C10H9BrClNO2 (P21), at 8 GPa / r²SCAN+rVV10+SOC (remark: doubtful: the cell isn't fully relaxed) / mean electron effective mass: 2.01 m_e
WC2 (R-3m) / HSE03 / elastic constant C13: 271.0 GPa / elastic constant C33: 652.5 GPa / elastic constant C44: 91.60 GPa / Poisson's ratio (Hill average): 0.316 / longitudinal speed of sound in a polycrystal: 6.866 km/s / transverse speed of sound in a polycrystal: 3.563 km/s
Ca2MnI6 (P-31m), P = 2 GPa / DFT-LDA / volume: 32.2 Å³/atom
Zr3Pd3Al2Ga (Ama2) / OFR2 (remark: doubtful: it includes the strain energy of another functional's geometry) / energy relative to the Amm2 order with 33% unlike pairs: 2.235 meV/atom
Ba2AgAuIn (Imm2), uniaxial strain ε = +1.2% along [010] / vdW-DF2 (remark: doubtful: it relaxed to a cell whose proportions differ from the given one's by over 8%) / volume: 35.9 Å³/atom
Zn7S5SeTe (R3m) / Stillinger-Weber (force field) / shear modulus (Hill average): 34.40 GPa / Young's modulus (Hill average): 92.57 GPa / elastic constant C11: 165.4 GPa / elastic constant C12: 84.33 GPa / elastic constant C13: 68.48 GPa / elastic constant C33: 133.8 GPa
MnNi2Li (Fm-3m) / DFT (PBEsol) (remark: without LO-TO splitting) / highest zone-center phonon frequency: 487 cm-1
HfNbS4 (P-3m1), on the lattice of HfNbSe4 / r²SCAN+rVV10 / density of states within about 0.4 eV of the Fermi level: 0.384 states/eV per atom
TcAgF6 (R-3) / SevenNet-l3i5 (machine-learned potential) / elastic constant C44: 4.83 GPa / Poisson's ratio (Hill average): 0.392 / longitudinal speed of sound in a polycrystal: 1.852 km/s / transverse speed of sound in a polycrystal: 0.782 km/s / elastic Debye temperature: 102.8 K
Mg3BeN2O (P4/mmm) / DFT (PBEsol) / shear modulus (Hill average): 72.13 GPa / Young's modulus (Hill average): 182.7 GPa / elastic constant C11: 284.5 GPa / elastic constant C12: 26.43 GPa / elastic constant C13: 59.66 GPa
MgCo2Pb (P4/mmm) / DFT (r2SCAN) / elastic constant C13: 107.0 GPa / elastic constant C33: 175.4 GPa / elastic constant C44: 78.78 GPa / Poisson's ratio (Hill average): 0.286 / longitudinal speed of sound in a polycrystal: 4.660 km/s / transverse speed of sound in a polycrystal: 2.552 km/s
Pd3Co2In2 (C2/m), -3% isotropic strain within the (100) plane / DFT (r2SCAN) / density of states within about 0.2 eV of the Fermi level: 0.573 states/eV per atom / spin polarisation near the Fermi level: -37.84 % / largest spin moment on one atom: 1.794 μB
BiSbSe2Te (P3m1) / r²SCAN+D3(BJ) / volume: 30.4 Å³/atom
FeCoNi14 (Amm2) / DFT (r2SCAN) / formation energy: -0.01 eV/atom
fcc elemental silver / SevenNet-l3i5 (machine-learned potential) / shear modulus (Hill average): 21.60 GPa / Young's modulus (Hill average): 60.15 GPa / elastic constant C11: 111.1 GPa / elastic constant C12: 84.28 GPa / elastic constant C44: 29.72 GPa / Poisson's ratio (Hill average): 0.393; vs lab value: shear modulus 29 GPa (polycrystal, cast block, average over directions, torsion), Young's modulus 79 GPa (polycrystal, 291 K, worked, static or longitudinal vibrations), C11 122.2 GPa (single crystal), C12 90.7 GPa (single crystal), C44 45.5 GPa (single crystal, 298 K), Poisson's ratio 0.38 (bulk)
B2PAs (I-42d), uniaxial strain ε = +0.8% along [001] / PET-MAD-S 1.6 (machine-learned potential) / volume: 12.7 Å³/atom
Y3TaO7 (Cmcm) / r²SCAN-L (remark: doubtful: it includes the strain energy of another functional's geometry) / formation energy: -3.63 eV/atom
ScRh4In3 (R-3m), strained +4.5% in shear between [1-100] and [0001] / hybrid DFT (HSE06) / calculated band gap: 0.00 eV
PbMg7S6Se2 (P3m1) / DFT (r2SCAN) / volume: 24.8 Å³/atom
Ru8Ge (I4/mmm) / PET-OMat-S (machine-learned potential) / bulk modulus: 260 GPa
Pd6Co (C2/m), fixed Pd6Pt cell / DFT (r2SCAN) / density of states within about 0.2 eV of the Fermi level: 0.983 states/eV per atom / spin polarisation near the Fermi level: -59.13 % / largest spin moment on one atom: 2.388 μB
Ti2GaC (R3m), uniaxially strained by +2% along [1-100], zero transverse strain / DFT (r2SCAN) / density of states within about 0.2 eV of the Fermi level: 0.296 states/eV per atom / mean Fermi velocity: 4.749 10⁵ m/s / energy relative to the unstrained cell: 5.360 meV/atom / uniaxial stress, positive in tension: 6.107 GPa
UPt4Cu (F-43m) / PET-OMat-S (machine-learned potential) / bulk modulus: 184 GPa
Rb2TeSeS4 (P1), -2.4% uniaxial strain along [001] / DFT (PBEsol) / energy relative to the unstrained cell: 0.821 meV/atom / uniaxial stress, positive in tension: -0.367 GPa